We ran PBE0-D3(BJ) on the gas-phase reaction Zn(acac)2(thf) → Zn(acac)2 + THF (acac: acetylacetonato, thf: tetrahydrofuran) (remark: not checked against measurements) and found that its bond dissociation enthalpy (BDE) at 298 K is 19.9 kJ mol⁻¹ and its ΔS_rxn at 298 K and 1 bar is 159 J/(mol K).
When the reaction Sr(CH3)* + F* + Al(CH3)3(g) → Sr(CH3)2* + AlF(CH3)2(g) at a top Sr atom (originally bonded to 7 F) on SrF2 (111) (in-plane supercell area: 1.29 nm2) is calculated with r2SCAN+rVV10 (remark: not checked against measurements), the reaction energy of the ligand's uptake is 1.05 eV.
We ran optB88-vdW//rev-vdW-DF2 on the reaction SiHN(C(CH3)(NCH3))(CH3)* → Me-amd* + SiH* on Ru(0001) (Me-amd: N,N'-dimethylacetamidinate) (remark: the same calculation in rev-vdW-DF2 missed its lab check) and found that its Ea from the adsorbed reactant is 0.26 eV.
We ran r2SCAN on a tantalum interstitial defect in 4H-carborundum (μ_tot(q = +2) = 1 μB, μ_tot(q = +1) = 0 μB) (remark: such energies were too low in their lab check) and found that its vertical emission energy for radiative electron capture at charge state +2 is 1.04 eV, its optical ionization energy (vertical) for electron detrapping from charge +1 is 1.64 eV, its vertical luminescence energy for valence-band hole capture, initial defect charge +1 is 0.96 eV and its Franck-Condon photoionization energy for hole release from charge +2 is 1.57 eV.
We ran ωB97M-V//ωB97X-D3(BJ) on gaseous GeF(NH2)2 (name: diamidofluorogermanium) (remark: not checked against measurements) and found that its first vertical ionization energy is 8.62 eV, its AIE is 7.09 eV, its EA (vertical) is 1.37 eV, its EA (adiabatic) is 2.19 eV and its VDE of the anion is 3.01 eV.
We ran transition-state theory on optB88-vdW//r2SCAN+rVV10 on tetrakis(tert-butoxo)hafnium adsorbed on a full inhibitor layer of butanethiol (bound by BuSH → C4H9S* + ½ H2; 6.1 per nm²), less one molecule per cell, on Cu(111) (clean surface) (1.48 nm² periodic slab model) (remark: not checked against measurements; with estimated vibrations) and found that its base-10 logarithm of the rate constant for desorption of the intact molecule in s⁻¹ at 150 °C is 7.5, its base-10 logarithm of the rate constant for desorption of the intact molecule in s⁻¹ at 250 °C is 10.1 and its base-10 logarithm of the rate constant for desorption of the intact molecule in s⁻¹ at 350 °C is 11.8.
We ran B2GP-PLYP-D3(BJ)//ωB97X-D3(BJ) on the gas-phase dissociative ionization e⁻ + GaMe2(CH2Ph) → GaMe2⁺ + CH2Ph + 2 e⁻ (remark: not checked against measurements; spin-contaminated) and found that its thermodynamic energy threshold E_thr at 0 K is 8.78 eV.
When an In atom (neighbours O at 2.06, 2.08, 2.10 and 2.23 Å; nearest metal Zn at 3.00 Å; 2.46 Å from the defect) at an O vacancy holding two H (charge +1; as H2; the missing O was bonded to 2 In, 1 Ga and 1 Zn; nearest metals Zn at 2.2 Å, Ga at 2.3 Å, In at 2.6 Å, In at 2.6 Å and Ga at 3.2 Å) in amorphous InGaZnO4 of low density (4.75 g/cm³) is calculated with r2SCAN (remark: a learned potential made the glass; this form is never the stable one in HSE06), the atomic s spin population ρs in the PAW sphere is 0.005 electrons, the p-orbital spin population in the atom's PAW sphere is 0.004 electrons and the d-orbital spin population in the atom's PAW sphere is 0.003 electrons.
When the reaction O-H* + Hf(NEtMe)4 → O-Hf(NEtMe)3* + HNEtMe (first ligand exchange) on hydroxylated monoclinic-phase ZrO2 (-111), bridging OH site density 4.5 per nm² (1.33 nm² simulation cell) is calculated with transition-state theory on HSE06-D3(BJ)//r2SCAN+rVV10 (remark: r2SCAN+rVV10 missed its lab check on barriers; crowded by its periodic images), the log10 of the rate constant in s⁻¹ from the adsorbed state at 100 °C is 9.8, the log10 of the rate constant in s⁻¹ from the adsorbed state at 200 °C is 10.5, the log10 of the rate constant in s⁻¹ from the adsorbed state at 300 °C is 10.9 and the log10 of the rate constant in s⁻¹ from the adsorbed state at 400 °C is 11.2.
We ran r2SCAN on an Ir atom inserted into amorphous Ta75Si25 (largest interstitial voids as initial sites, relaxed, arithmetic mean over sites) (remark: a learned potential made the glass) and found that its Bader partial charge of iridium at the transition state of the lowest-activation-energy hop is -1.97 e, its Bader volume of Ir at the transition state of the easiest hop is 21.7 Å3, its Ir magmom at the transition state of the easiest hop is 0.0 Bohr magnetons and its d_min(Ir–X), X = any atom, at the lowest-energy-barrier saddle point is 2.37 Å.
We ran r2SCAN+rVV10 on the reaction [C5H7O2]* + MoOF4 → F* + [C5H7O2]MoOF3* at a full inhibitor layer of acetylacetone (enol) (bound by Hacac → C5H7O2* + ½ H2; 3.4 per nm²) on clean TiN(100) (1.78 nm² periodic slab model) and found that its net Bader charge of the reacting Ti atom at the TS is 2.07 e, its net Bader charge of the reacting O atom at the TS is -1.19 e, its net Bader charge of the reacting Mo atom at the TS is 2.62 e and its net Bader charge of the reacting F atom at the TS is -0.70 e.
When the krypton–cesium neutral-atom pair in isolation (lowest electronic state found, relative to the separated-atom limit) is calculated with scalar-relativistic ωB97M-V (remark: not checked against measurements), the pair potential V(r) at r = 0.7 Å is 989.5 eV, the pair potential V(r) at r = 0.8 Å is 606.0 eV, the pair potential V(r) at r = 0.9 Å is 390.0 eV, the pair potential V(r) at r = 1 Å is 263.5 eV, the pair potential V(r) at r = 1.1 Å is 184.2 eV and the pair potential V(r) at r = 1.2 Å is 131.1 eV.
We ran detailed balance with unit sticking on r2SCAN+rVV10//rev-vdW-DF2 on Al(N(CH3)2)F2 adsorbed on Al/Co-terminated CoAl(110) (remark: the same calculation in rev-vdW-DF2 missed its lab check on binding energies; the slab's lower magnetic state isn't used) and found that its desorption rate constant at 200 °C, log10(k/s⁻¹) is -6.8, its desorption rate constant at 300 °C, log10(k/s⁻¹) is -2.4 and its desorption rate constant at 400 °C, log10(k/s⁻¹) is 0.6.
We ran r2SCAN+rVV10 on ZnO (wurtzite), Be content 25% of cation sites (0 GPa, Zn36Be12O48 quasirandom supercell, single configuration) (remark: this method missed its lab check) and found that its ε∞ perpendicular to c is 3.87 and its electronic dielectric constant along [0001] is 3.95.
When gaseous SiH2Cl2 (name: dichlorosilane (DCS)) is calculated with binary-encounter-Bethe (BEB) theory on Hartree-Fock orbitals with an ωB97M-V threshold (remark: not checked against measurements), the electron energy at the ionization cross section maximum is 69 eV.
When an iron atom occupying a hafnium lattice site in monoclinic hafnium dioxide (P2_1/c) (μ_tot(q = -1) = 5 μB, μ_tot(q = -2) = 4 μB) is calculated with r2SCAN (remark: such values missed their lab check), the reorganisation energy λ for q = -1, starting at the q = -2 equilibrium geometry is 0.83 eV, the Huang–Rhys factor in charge state -1, starting from the geometry of charge state -2 is 15, the effective phonon energy at charge -1, -1/-2 configuration coordinate is 47 meV, the reorganisation energy λ for q = -2, starting at the q = -1 equilibrium geometry is 0.82 eV, the Huang–Rhys factor in charge state -2, starting from the geometry of charge state -1 is 15 and the effective phonon energy at charge -2, -1/-2 configuration coordinate is 45 meV.